First-principles data

Within PBEsol on r²SCAN geometries, vacancy-mediated migration of silver in niobium diboride in P6/mmm, hexagonal (on the Nb sublattice, in a pair with one Nb vacancy) (remark: not checked against measurements; an upper bound; activation energies built on it missed their lab check) is found to have a migration energy in the (001) plane of 5.70 eV, an upper bound on the migration barrier for three-dimensional diffusion of 8.34 eV and an E_saddle,max (solute hops) − E_min (solute–vacancy pair) of 0.42 eV. diffusion of the interstitial F along the coincidence interface of Si-terminated CoSi2(111) with β-Si3N4(0001) (surface cell ratio 4:1, misorientation 0°, ε1 = -1.2% and ε2 = -1.2% in Si₃N₄) was studied in DFT (r2SCAN) (remark: this method missed its lab check; an idealized interface; depends on the coverage, as the cell is narrow), where its energy barrier to migration along [-101] equals 1.48 eV and its energy barrier to migration along [1-21] equals 1.48 eV. Within RPBE on r²SCAN geometries, vacancy-mediated migration of vanadium in titanium silicon carbide in P6₃/mmc, hexagonal (on the Si sublattice, in a pair with one Si vacancy) (remark: not checked against measurements; activation energies built on it missed their lab check) is found to have a migration energy in the (001) plane of 0.95 eV and an E_saddle,max (solute hops) − E_min (solute–vacancy pair) of 0.95 eV. Within optB86b-vdW on r²SCAN geometries, magnesium interstitial migration in titanium disilicide in Fddd, orthorhombic (lattice parameters a < b < c) (remark: not checked against measurements) is found to have an activation energy for migration in the [101] direction of 0.59 eV, a migration barrier in all three dimensions of 0.99 eV and an E_int − E_min, with E_int for the true interstitial and E_min for the lowest-energy form, on a host site of 0.49 eV. Migration of the Hf_{Al}–Vac_{Al} pair in theta-alumina (path: the lowest for long-range travel along one line, charge -2) was studied in hybrid DFT (HSE06) (remark: not checked against measurements), where its migration energy ΔEm equals 2.47 eV. Within DFT (r2SCAN), cadmium interstitial migration in Ta₄N₃ in I4/mmm, tetragonal (vacancy-ordered B1 superstructure) (remark: not checked against measurements; the ideal crystal is unstable in this method) is found to have a migration energy in the (001) plane of 3.74 eV, an upper bound on the migration barrier for three-dimensional diffusion of 5.13 eV and a transition-state solution energy of Cd, highest saddle, vs. elemental bulk Cd of 12.17 eV. Cd migration by the interstitial mechanism in NbN in P-6m2 was studied in DFT (r2SCAN) (remark: not checked against measurements; a lower, disordered structure isn't counted), where its migration energy in the (001) plane equals 2.09 eV, its migration barrier in all three dimensions equals 2.71 eV, its transition-state solution energy of Cd, highest saddle, vs. elemental bulk Cd equals 16.05 eV, its E_int − E_min, with E_int for the true interstitial and E_min for the lowest-energy form, on a host site equals 1.00 eV and its interstitial migration energy Em along a path that never takes a substitutional site equals 1.71 eV. Cobalt interstitial migration in ruthenium monosilicide in Pm-3m, cubic was studied in DFT (r2SCAN) (remark: not checked against measurements), where its migration barrier in all three dimensions equals 0.33 eV and its transition-state solution energy of Co, highest saddle, vs. elemental bulk Co equals 6.15 eV.